{"formula": "YbLiSb", "sg": "Pnma", "xc": "DFT (r2SCAN)", "imaginary part of the interband dielectric function at 0.5 eV": 11, "imaginary part of the interband dielectric function at 0.75 eV": 9.7, "imaginary part of the interband dielectric function at 1 eV": 6.3, "imaginary part of the interband dielectric function at 1.25 eV": 5.9, "imaginary part of the interband dielectric function at 1.5 eV": 4.1, "imaginary part of the interband dielectric function at 2 eV": 3.7}